DFT results

| Formula | Space group | Theory | Softest optical mode frequency at q = 0 (negative if unstable) [cm⁻¹] |
|---|---|---|---|
| BeCd4Te5 | R3m | MACE-MPA-0+D3(BJ) (machine-learned potential) | 17.17 |
| SrAg2GeS4 | I222 | PET-OMat-S (machine-learned potential) | 50.87 |
| CrAs2 | P6_3/mmc | PBEsol | 66.43 |
| SnAs2Te4 | R-3m | LDA | 42.02 |